First-principles data

Mn3Fe3PtCo [P4mm] by PBEsol+DMFT => largest local d moment surviving at long times in the paramagnet 1.280 Bohr magnetons, largest unscreened (instantaneous) d-shell local moment 2.297 Bohr magnetons, mass enhancement factor 2.514
Co₆NiGe [P-6m2, no. 187], -0.75% biaxial strain in the (0001) plane by PBEsol+DMFT => largest local d moment surviving at long times in the paramagnet 0.623 Bohr magnetons, largest unscreened (instantaneous) d-shell local moment 1.543 Bohr magnetons, mass enhancement factor 2.010
Cu₂Fe [P2₁/m, no. 11] by PBEsol+DMFT (remark: not the ground state) => largest local d moment surviving at long times in the paramagnet 2.217 Bohr magnetons, largest unscreened (instantaneous) d-shell local moment 2.537 Bohr magnetons
Co3Au3Sn2 [Pm], +1% uniaxial strain along [010] by PBEsol+DMFT => largest local d moment surviving at long times in the paramagnet 0.691 Bohr magnetons, largest unscreened (instantaneous) d-shell local moment 1.515 Bohr magnetons, mass enhancement factor 2.143
Fe₂Ti₃Zr₆Hf₃Se₄ [P31m, no. 157], at 1.5 GPa by PBEsol+DMFT => largest local d moment surviving at long times in the paramagnet 0.263 Bohr magnetons, largest unscreened (instantaneous) d-shell local moment 1.775 Bohr magnetons, mass enhancement factor 1.162
CrCuBaF₆ [C2, no. 5] by PBEsol+DMFT => largest local d moment surviving at long times in the paramagnet 2.932 Bohr magnetons, largest unscreened (instantaneous) d-shell local moment 3.001 Bohr magnetons
InMn₅ [Cmmm, no. 65] by PBEsol+DMFT => largest local d moment surviving at long times in the paramagnet 3.186 Bohr magnetons, largest unscreened (instantaneous) d-shell local moment 3.415 Bohr magnetons
MnPt3Co2 [Pmm2] by PBEsol+DMFT => largest local d moment surviving at long times in the paramagnet 3.514 Bohr magnetons, largest unscreened (instantaneous) d-shell local moment 3.694 Bohr magnetons